cubic CsEuCl<sub>3</sub> (space group Pm-3m); r2SCAN+rVV10; mean atoms-in-molecules (AIM) basin volume for Cs 42.8 Å³; mean atoms-in-molecules (AIM) basin volume for Eu 19.4 Å³; mean atoms-in-molecules (AIM) basin volume for Cl 36.7 Å³
monoclinic Cu<sub>3</sub>Zn<sub>2</sub> (space group C2/m); r2SCAN; mean atoms-in-molecules (AIM) basin volume for Cu 12.3 Å³; mean atoms-in-molecules (AIM) basin volume for Zn 12.1 Å³
monoclinic K<sub>2</sub>UPu<sub>2</sub>S<sub>6</sub> (space group C2/m); r2SCAN+rVV10; mean atoms-in-molecules (AIM) basin volume for K 22.0 Å³; mean atoms-in-molecules (AIM) basin volume for U 19.9 Å³; mean atoms-in-molecules (AIM) basin volume for Pu 20.7 Å³; mean atoms-in-molecules (AIM) basin volume for S 34.0 Å³
tetragonal Fe<sub>2</sub>Co (space group P4/mmm); r2SCAN; mean atoms-in-molecules (AIM) basin volume for Fe 11.3 Å³; mean atoms-in-molecules (AIM) basin volume for Co 11.9 Å³
La2GaAl (space group P21/m); r2SCAN; mean atoms-in-molecules (AIM) basin volume for La 27.7 Å³; mean atoms-in-molecules (AIM) basin volume for Ga 32.7 Å³; mean atoms-in-molecules (AIM) basin volume for Al 27.4 Å³
orthorhombic La<sub>2</sub>Co<sub>5</sub>Ga<sub>4</sub> (space group Fmmm); r2SCAN; mean atoms-in-molecules (AIM) basin volume for La 21.9 Å³; mean atoms-in-molecules (AIM) basin volume for Co 15.8 Å³; mean atoms-in-molecules (AIM) basin volume for Ga 16.5 Å³
rhombohedral CrTi<sub>3</sub>S<sub>8</sub> (space group R-3m); r2SCAN+rVV10; mean atoms-in-molecules (AIM) basin volume for Cr 9.2 Å³; mean atoms-in-molecules (AIM) basin volume for Ti 8.6 Å³; mean atoms-in-molecules (AIM) basin volume for S 24.7 Å³
K2Cu2USe4 (space group #12); r2SCAN+rVV10; mean atoms-in-molecules (AIM) basin volume for K 21.0 Å³; mean atoms-in-molecules (AIM) basin volume for Cu 14.2 Å³; mean atoms-in-molecules (AIM) basin volume for U 20.3 Å³; mean atoms-in-molecules (AIM) basin volume for Se 32.5 Å³
monoclinic CdGe(PO<sub>4</sub>)<sub>2</sub> (space group C2/m); r2SCAN; mean atoms-in-molecules (AIM) basin volume for Cd 14.7 Å³; mean atoms-in-molecules (AIM) basin volume for Ge 5.8 Å³; mean atoms-in-molecules (AIM) basin volume for P 2.8 Å³; mean atoms-in-molecules (AIM) basin volume for O 13.8 Å³
orthorhombic LaNi<sub>2</sub>AsN (space group Cmcm); r2SCAN; mean atoms-in-molecules (AIM) basin volume for La 18.5 Å³; mean atoms-in-molecules (AIM) basin volume for Ni 12.0 Å³; mean atoms-in-molecules (AIM) basin volume for As 18.1 Å³; mean atoms-in-molecules (AIM) basin volume for N 12.2 Å³
tetragonal SrAg<sub>2</sub>BS<sub>4</sub> (space group I-42m); r2SCAN; mean atoms-in-molecules (AIM) basin volume for Ag 19.6 Å³; mean atoms-in-molecules (AIM) basin volume for Sr 18.3 Å³; mean atoms-in-molecules (AIM) basin volume for B 3.7 Å³; mean atoms-in-molecules (AIM) basin volume for S 23.8 Å³
tetragonal La<sub>2</sub>TiIr<sub>4</sub>Ge<sub>3</sub> (space group P-4m2); r2SCAN; mean atoms-in-molecules (AIM) basin volume for La 20.3 Å³; mean atoms-in-molecules (AIM) basin volume for Ti 10.7 Å³; mean atoms-in-molecules (AIM) basin volume for Ir 22.8 Å³; mean atoms-in-molecules (AIM) basin volume for Ge 15.2 Å³
La2CoN2 (space group I4/mmm); r2SCAN; mean atoms-in-molecules (AIM) basin volume for La 20.3 Å³; mean atoms-in-molecules (AIM) basin volume for Co 16.9 Å³; mean atoms-in-molecules (AIM) basin volume for N 14.3 Å³
Ti2Pd3Cu (space group P4mm); r2SCAN; mean atoms-in-molecules (AIM) basin volume for Ti 9.7 Å³; mean atoms-in-molecules (AIM) basin volume for Pd 18.4 Å³; mean atoms-in-molecules (AIM) basin volume for Cu 13.9 Å³
tetragonal FeIr<sub>3</sub>Al<sub>4</sub> (space group I4/mmm); r2SCAN; mean atoms-in-molecules (AIM) basin volume for Fe 14.9 Å³; mean atoms-in-molecules (AIM) basin volume for Ir 23.8 Å³; mean atoms-in-molecules (AIM) basin volume for Al 4.3 Å³
orthorhombic Mg(IO<sub>3</sub>)Cl (space group Cmce); r2SCAN+rVV10; mean atoms-in-molecules (AIM) basin volume for Mg 5.0 Å³; mean atoms-in-molecules (AIM) basin volume for I 14.9 Å³; mean atoms-in-molecules (AIM) basin volume for Cl 29.0 Å³; mean atoms-in-molecules (AIM) basin volume for O 14.1 Å³
orthorhombic ordered Ba<sub>0.5</sub>Sr<sub>0.5</sub>Si (space group Pmc2<sub>1</sub>); r2SCAN; mean atoms-in-molecules (AIM) basin volume for Ba 30.0 Å³; mean atoms-in-molecules (AIM) basin volume for Sr 22.4 Å³; mean atoms-in-molecules (AIM) basin volume for Si 33.0 Å³
tetragonal CeBiNSe<sub>2</sub> (space group P4/nmm); r2SCAN+rVV10; mean atoms-in-molecules (AIM) basin volume for Ce 18.2 Å³; mean atoms-in-molecules (AIM) basin volume for Bi 24.1 Å³; mean atoms-in-molecules (AIM) basin volume for N 12.6 Å³; mean atoms-in-molecules (AIM) basin volume for Se 32.2 Å³
orthorhombic K<sub>2</sub>TlCuBr<sub>5</sub> (space group Cmc2<sub>1</sub>); r2SCAN+U+rVV10; mean atoms-in-molecules (AIM) basin volume for K 21.0 Å³; mean atoms-in-molecules (AIM) basin volume for Tl 26.0 Å³; mean atoms-in-molecules (AIM) basin volume for Cu 15.6 Å³; mean atoms-in-molecules (AIM) basin volume for Br 37.4 Å³
tetragonal HfCo<sub>4</sub>Al<sub>8</sub> (space group I4/mmm); r2SCAN; mean atoms-in-molecules (AIM) basin volume for Hf 15.0 Å³; mean atoms-in-molecules (AIM) basin volume for Co 22.1 Å³; mean atoms-in-molecules (AIM) basin volume for Al 8.9 Å³
monoclinic LiAgBr<sub>3</sub> (space group Cc); r2SCAN+rVV10; mean atoms-in-molecules (AIM) basin volume for Li 3.9 Å³; mean atoms-in-molecules (AIM) basin volume for Ag 17.3 Å³; mean atoms-in-molecules (AIM) basin volume for Br 34.0 Å³
rhombohedral Sr<sub>2</sub>Ir<sub>5</sub>Zn<sub>12</sub> (space group R-3m); r2SCAN; mean atoms-in-molecules (AIM) basin volume for Sr 18.2 Å³; mean atoms-in-molecules (AIM) basin volume for Ir 19.4 Å³; mean atoms-in-molecules (AIM) basin volume for Zn 15.1 Å³
La6RhCl11 (space group #12); r2SCAN+rVV10; mean atoms-in-molecules (AIM) basin volume for La 22.3 Å³; mean atoms-in-molecules (AIM) basin volume for Rh 34.6 Å³; mean atoms-in-molecules (AIM) basin volume for Cl 29.1 Å³
rhombohedral Mg<sub>2</sub>Co<sub>3</sub>Ni (space group R-3m); r2SCAN; mean atoms-in-molecules (AIM) basin volume for Mg 5.6 Å³; mean atoms-in-molecules (AIM) basin volume for Co 16.8 Å³; mean atoms-in-molecules (AIM) basin volume for Ni 17.6 Å³
cubic ZrFe<sub>4</sub>Pt (space group F-43m); r2SCAN; mean atoms-in-molecules (AIM) basin volume for Zr 12.9 Å³; mean atoms-in-molecules (AIM) basin volume for Fe 12.2 Å³; mean atoms-in-molecules (AIM) basin volume for Pt 21.0 Å³
tetragonal MoGeSi (space group P4/nmm); r2SCAN; mean atoms-in-molecules (AIM) basin volume for Mo 15.1 Å³; mean atoms-in-molecules (AIM) basin volume for Ge 16.6 Å³; mean atoms-in-molecules (AIM) basin volume for Si 13.3 Å³
cubic Ba<sub>6</sub>Ga<sub>2</sub>NF (space group Fm-3m); r2SCAN+rVV10; mean atoms-in-molecules (AIM) basin volume for Ba 31.1 Å³; mean atoms-in-molecules (AIM) basin volume for Ga 53.9 Å³; mean atoms-in-molecules (AIM) basin volume for N 17.4 Å³; mean atoms-in-molecules (AIM) basin volume for F 14.4 Å³
rhombohedral LiPaNS (space group R-3m); r2SCAN; mean atoms-in-molecules (AIM) basin volume for Li 3.4 Å³; mean atoms-in-molecules (AIM) basin volume for Pa 18.8 Å³; mean atoms-in-molecules (AIM) basin volume for N 13.1 Å³; mean atoms-in-molecules (AIM) basin volume for S 31.2 Å³
TaNb5Ru6 (space group Cmmm); r2SCAN; mean atoms-in-molecules (AIM) basin volume for Ta 12.7 Å³; mean atoms-in-molecules (AIM) basin volume for Nb 13.5 Å³; mean atoms-in-molecules (AIM) basin volume for Ru 18.3 Å³
tetragonal Sc<sub>12</sub>TiIn<sub>3</sub> (space group P4/mmm); r2SCAN; mean atoms-in-molecules (AIM) basin volume for Sc 17.2 Å³; mean atoms-in-molecules (AIM) basin volume for Ti 38.9 Å³; mean atoms-in-molecules (AIM) basin volume for In 40.2 Å³
monoclinic La<sub>8</sub>FeIn<sub>2</sub> (space group C2/m); r2SCAN; mean atoms-in-molecules (AIM) basin volume for La 29.9 Å³; mean atoms-in-molecules (AIM) basin volume for Fe 26.9 Å³; mean atoms-in-molecules (AIM) basin volume for In 40.7 Å³
NaCu(SO4)F (space group C2/c); r2SCAN+U; mean atoms-in-molecules (AIM) basin volume for Na 8.6 Å³; mean atoms-in-molecules (AIM) basin volume for Cu 9.1 Å³; mean atoms-in-molecules (AIM) basin volume for S 3.5 Å³; mean atoms-in-molecules (AIM) basin volume for O 14.7 Å³; mean atoms-in-molecules (AIM) basin volume for F 12.6 Å³